DFT results

Mn substituting for Fe in FeZn6 (Fm-3m) (1 in 4) was studied in PBEsol, where its substitution energy E_sub equals 0.05 eV.
Within HSE06, Sb(Ge) (site 3 of 3) in LiCo6Ge6 (P-31m, #162) (1 in every 18 substituted) is found to have a substitution energy E_sub of -0.31 eV.
Lu(La) (8-fold site) in La3Pd2Sn4 (C2/m, #12) (1 in every 12 substituted) was studied in vdW-DF2 (remark: doubtful: it includes the strain energy of another functional's geometry), where its substitution energy E_sub equals 1.02 eV.
Ni(Pd) (next to 2 Cr, 8 Pd and 2 Zn) in CrPd6Zn (Pmmm, #47) (1 in every 24 substituted) was studied in PBEsol, where its substitution energy E_sub equals 0.32 eV.
Within PET-OMAD-S (machine-learned potential), Sr(Mg) in rocksaline MgMoN2 (1 in every 8 substituted) is found to have a substitution energy E_sub of 2.26 eV.
Sb substituting for S in WSeS (P-6m2) (1 in 8) was studied in LDA (remark: doubtful: it includes the strain energy of another functional's geometry), where its substitution energy E_sub equals 2.70 eV.
Co substituting for Ni (next to 3 Ga, 1 La, 3 Ni and 3 Y) in LaYNi4Ga2 (P-6m2) (1 in 16) was studied in r²SCAN, where its substitution energy E_sub equals 0.76 eV.
Hg substituting for In in CuAu-ordered CuInS2 (P-4m2) (1 in 8) was studied in LDA (remark: doubtful: it includes the strain energy of another functional's geometry), where its substitution energy E_sub equals 1.15 eV.
Sn substituting for As (site 2 of 6) in In6AlAs6Sb (Cm) (1 in 18) was studied in r²SCAN, where its substitution energy E_sub equals 1.56 eV.
Within LDA, Mg(Al) (site 1 of 2) in Ga3Al2N4P (Cm, #8) (1 in every 6 substituted) (remark: doubtful: it includes the strain energy of another functional's geometry) is found to have a substitution energy E_sub of 1.19 eV.
W(Ti) in ScTiNi4Al2 (P4/mmm, #123) (1 in every 4 substituted) was studied in LDA (remark: doubtful: it includes the strain energy of another functional's geometry), where its substitution energy E_sub equals 1.54 eV.
Cl(Te) in Hg3Se2Te (Cc, #9) (1 in every 6 substituted) was studied in SG4 (remark: doubtful: it includes the strain energy of another functional's geometry), where its substitution energy E_sub equals -0.23 eV.
Si(Ge) in SrCuPtGe2 (I-4m2, #119) (1 in every 10 substituted) was studied in r²SCAN, where its substitution energy E_sub equals -0.23 eV.
Cl(Te) in Cd2Zn2S3Te (R3m, #160) (1 in every 4 substituted) was studied in r²SCAN, where its substitution energy E_sub equals -0.69 eV.
Within r2SCAN+D3(BJ), C(O) (4-fold site) in indium orthovanadate-V (1 in every 32 substituted) (remark: doubtful: it includes the strain energy of another functional's geometry) is found to have a substitution energy E_sub of 6.59 eV.
Within r²SCAN, Ba substituting for La in LaNi2O4 (C2/c) (1 in 4) is found to have a substitution energy E_sub of 3.12 eV.